Calculated properties

formula	symmetry	method	remark	ΔHf [eV atom⁻¹]
SrY2Ni4Ga2	No. 12	HSE06 hybrid DFT	doubtful: it includes the strain energy of another functional's geometry	-0.5